## monoclinic Ba5 Ca5 Sr2 (space group C2/m), substitutional K on the Sr site (KSr), 1/6 substitution
AM05 results
remark: doubtful: it includes the strain energy of another functional's geometry
substitution energy: 0.57 eV

## Ge1 S4 Sc5, (110) thin film, slab thickness ca. 12 Å, Miller indices {210} in the underlying cubic lattice, Y substitution at the outermost Sc positions
PBEsol results
density of states within about 0.2 eV of the Fermi level: 0.469 states/eV per atom

## orthorhombic Cd1 S3 Zn2 (space group Imm2), substitutional In on the Cd site (InCd), 1/5 substitution
HSE06 results
substitution energy: 1.61 eV

## tetragonal Hf1 Ni1 Rh4 Zn2 (space group P4/mmm), substitutional Ga on the Zn site (GaZn) (14-fold site), 1/8 substitution
PBEsol+DMFT results
largest lasting moment of a d shell in the paramagnet: 0.648 μB
largest instantaneous moment of a d shell: 1.163 μB